DFT results

gas-phase reaction RhF4 → RhF3 + F | optB88-vdW//PBE0-D3(BJ) (remark: not checked against measurements) | enthalpy of reaction at 298 K 339.1 kJ/mol
PF3/Mo(110) | detailed balance with unit sticking on optB88-vdW//rev-vdW-DF2 (remark: the same calculation in rev-vdW-DF2 missed its lab check on binding energies) | log10 of the thermal desorption rate constant k_des in s⁻¹ at 200 °C 0.9 | log10 of the thermal desorption rate constant k_des in s⁻¹ at 300 °C 3.6 | log10 of the thermal desorption rate constant k_des in s⁻¹ at 400 °C 5.4
a-InGaZnO4 cooled at a rate of 3 × 10¹² K/s, interstitial H (charge 0; as H on metal; nearest metals Zn at 1.7 Å, Zn at 1.7 Å, Ga at 2.8 Å, In at 3.1 Å and In at 3.2 Å) | HSE06 on r2SCAN geometries (remark: not checked against measurements; a learned potential made the glass; the structure isn't a minimum in HSE06; this form is never the stable one in HSE06) | standard deviation of the complete electron paramagnetic resonance line shape from hyperfine coupling to indium, gallium and hydrogen nuclei 15.8 mT | standard deviation of the complete electron paramagnetic resonance line shape from hyperfine coupling to all indium, gallium and hydrogen nuclei but the single largest contributor 7.9 mT | normalized participation ratio of the spin density (~170-atom cell) 0.040
α-aluminum(III) oxide (No. 167), substitutional Ge impurity at the Al site (Ge_{Al}) | HSE06 | Ge–O nearest-neighbour bond length for charge +1 1.84 angstrom | Ge off-site displacement, q = +1 0.01 angstrom | Ge–O nearest-neighbour bond length for charge -1 2.06 angstrom | Ge off-site displacement, q = -1 0.27 angstrom | Ge–O nearest-neighbour bond length for charge -3 2.05 angstrom | Ge off-site displacement, q = -3 0.72 angstrom
bare TiN(100), ordered monolayer of the alkyne C14H26 (R-C≡CH → RCC* + ½ H2, R = dodecyl), 3.74 molecules per nm², 1 per cell | optB88-vdW on rev-vdW-DF2 geometries (remark: not checked against measurements) | monolayer formation energy per molecule from the uncoated substrate and the vapor (negative values favorable) -1.75 eV
wurtzite ZnO (P63mc), Al on Zn's site next to a vacancy of Zn, charge 0, spin 1/2, about C1 symmetry, nucleus: O with 4 Zn at 1.96 to 1.99 Å, 3.0 Å from the atom with the most spin | PBEsol on HSE06 geometries | ¹⁷O isotropic hyperfine coupling constant -1.47 MHz | anisotropic part b of the ¹⁷O hyperfine interaction (A∥ = a_iso + 2b) -7.04 MHz | nuclear quadrupole coupling constant of ¹⁷O -0.52 MHz | atomic spin population (Voronoi partitioning) 0.042 electrons
Ti_4 on graphene, unreacted adsorbed state | PBEsol (remark: the same calculation in r2SCAN+rVV10 missed its lab check) | energy of the heaped or upright form less the flat-lying form -0.34 eV
dissociative electron ionisation of an isolated Al(CF3)Cl molecule into AlCl⁺, neutral CF3 and 2 outgoing electrons | CCSD(T)//ωB97X-D3(BJ) (remark: not checked against measurements) | reaction threshold energy from thermochemistry at 0 K 10.50 eV
bond-breaking step Al(N(CH3)2)Br2_ads → Al(N(CH3)2)Br_ads + Br_ads on the Al/Sc-terminated Al3Sc(111) slab | RPBE//rev-vdW-DF2 (remark: this method puts whole depositions too far uphill) | energy change of the surface reaction, each species adsorbed on its own -0.26 eV
water-induced Ge–O bond scission in aqueous GeCl2(OH)-OGeH3 (a molecular model of GeO2), 3 additional explicit water molecules, pure water, associative mechanism | ωB97M-V/SMD//B3LYP-D4 (remark: this method missed its lab check) | gas-phase electronic term ΔE‡_gas of the Gibbs energy of activation at 25 °C -27.4 kJ/mol | continuum solvation contribution to ΔG‡ at 25 °C 5.8 kJ/mol | zero-point vibrational energy (ZPVE) contribution to the Gibbs energy of activation at 25 °C 6.4 kJ/mol | ΔH‡_thermal (25 °C, excl. ZPE) -0.9 kJ/mol | −TΔ‡S (25 °C) 45.5 kJ/mol
free pair of neutral cobalt and tin atoms, lowest state found, referenced to the free atoms | scalar-relativistic LDA (remark: not checked against measurements) | interaction energy at a separation of 0.7 Å 621.7 eV | interaction energy at a separation of 0.8 Å 378.5 eV | interaction energy at a separation of 0.9 Å 238.8 eV | interaction energy at a separation of 1 Å 151.6 eV | interaction energy at a separation of 1.1 Å 95.37 eV | interaction energy at a separation of 1.2 Å 59.09 eV
free pair of neutral lithium and lutetium atoms, unrestricted formalism, lowest electronic state obtained | scalar-relativistic r2SCAN | number of excess majority-spin electrons at a distance of 0.9 Å 2 | number of excess majority-spin electrons at a distance of 1 Å 2 | number of excess majority-spin electrons at a distance of 1.1 Å 2 | number of excess majority-spin electrons at a distance of 1.2 Å 2 | number of excess majority-spin electrons at a distance of 1.3 Å 2 | number of excess majority-spin electrons at a distance of 1.4 Å 2
interstitial oxygen near the interface between amorphous HfO2 and the underlying amorphous InGaZnO4, distance to interface 1 = 1.4 Å, in a-InGaZnO4, CN(O) = 1 at q = +2, CN(Ga) = 1 and CN(Zn) = 3 at q = -2 | HSE06 (remark: one site in one model; includes a wider rearrangement of the stack; the defect moves or rebonds away from this site; this method missed its lab check) | effective U for charge state 0 1.68 eV | effective U for charge state -1 -0.70 eV
gas-phase dissociation Ir(hfac)(CO)2 → Ir(CO)2 + hfac, hfac: hexafluoroacetylacetonato | B2GP-PLYP-D3(BJ)//ωB97X-D3(BJ) (remark: not checked against measurements) | bond cleavage energy at 0 K 4.99 eV
ionization of [Nb(C6H6O7)(OH)3] in water to its conjugate base [Nb(C6H5O7)(OH)3]⁻ and H⁺, ligand, in any protonation state: citrate | LC-ωPBE-D3(BJ)/SMD//B3LYP-D4 with no outer waters and a literature proton hydration energy (remark: the same calculation in ωB97M-V/SMD missed its lab check; the method's mean absolute error on like measurements is 4.1 log units) | pK_a at 25 °C 0.0
amorphous indium gallium zinc oxide with an atomic ratio of In:Ga:Zn = 1:2:1, In atom (with a share of the trapped electrons; neighbours O at 2.10, 2.16, 2.28 and 2.45 Å; nearest metal Ga at 2.55 Å; 4.36 Å from the defect) at an O vacancy holding one H (charge -1; as H on metal; the missing O was bonded to 1 In, 1 Ga and 1 Zn; nearest metals In at 2.0 Å, Zn at 2.1 Å, Ga at 2.6 Å, Ga at 3.2 Å and Zn at 3.5 Å) | HSE06 ΔSCF on r2SCAN geometries (remark: not checked against measurements; a learned potential made the glass; metals trap two of the electrons, and in HSE06 such forms are almost never as stable as charge +1; includes a lasting rearrangement of the glass; without the cell's charged background, about 0.2 eV higher per unit of positive charge) | indium 3d core-level binding energy minus its mean value in the film without defects -0.44 eV